Calculated properties

* wurtzite GaN [P63mc], B on Ga's site next to Mn on Ga's site, charge +1, C1 symmetry: RPBE at r2SCAN's lattice average distance between the defect B atom and 4 neighboring N atoms 1.646 Å